DFT results

SevenNet-0 (machine-learned potential) run on LaFeSi in P4/nmm, Cr substituting for Fe, 1 in 8 finished: ΔE_sub = 0.73 eV
PBE run on Mo₂WSn₆ in C222, No. 21 finished: Hill-averaged shear modulus GH = 70.01 GPa, Hill Young's modulus EH = 177.1 GPa, largest normal-mode wavenumber at the simulation cell's Brillouin-zone center = 205.3 1/cm, enthalpy of mixing ΔH_mix from the P6222 end members MoSn₂ and WSn₂ = -2.812 meV/atom, Poisson's ratio (Hill) = 0.265, polycrystalline longitudinal elastic wave velocity vl = 4.657 km/s
PBEsol run on TaVC in P3m1 (remark: without LO-TO splitting) finished: highest Γ-point phonon frequency = 669 1/cm
PET-OMat-S+D3(BJ) (machine-learned potential) run on In₃Al₂P₄Sb in Cm, No. 8 finished: atomic volume = 24.7 A^3/atom
AM05 run on IrCo₃Si₄ in R3, No. 146, neutral Co-on-Ir antisite, 32-atom supercell, elemental reference states (remark: doubtful: it includes the strain energy of another functional's geometry) finished: formation enthalpy = -0.16 eV
SevenNet-l3i5 (machine-learned potential) run on Zr₂MoWTe₁₆ in I422, No. 97 finished: Hill-averaged shear modulus GH = 9.27 GPa, Hill Young's modulus EH = 24.15 GPa, largest normal-mode wavenumber at the simulation cell's Brillouin-zone center = 158.6 1/cm, enthalpy of mixing ΔH_mix from the P422 end members ZrWTe₈ and ZrMoTe₈ = -0.977 meV/atom
PET-OMat-S (machine-learned potential) run on Cd4HgTe5 in Imm2, (100) surface, 6.9 Å film finished: γ_surf = 0.19 J/m^2
PBEsol run on Ag₃In in Cmmm, No. 65, neutral Ag-on-In antisite, 32-atom supercell at +0.5% equibiaxial strain parallel to (110), In-rich growth conditions finished: formation enthalpy = 0.17 eV